Calculated properties

[PBE+D3(BJ)] rhombohedral SbI3: total (electronic + ionic) dielectric constant = 16 [experimental value: static permittivity 9.1 (at 3.75e8 Hz)]
[r2SCAN meta-GGA] hexagonal BaPt5 (P6/mmm, No. 191), (0001) in-plane biaxial strain of +1.5%: strain along the (0001) plane normal = -1.203 %
[DFT (PBE)] ScPb2BiO6 (Fm-3m): E_f = -1.5 eV atom⁻¹
[rev-vdW-DF2] InFeNP (Pmm2), -1.5% biaxial strain in the (001) plane: DOS near EF (about ±0.2 eV) = 0.461 states/eV per atom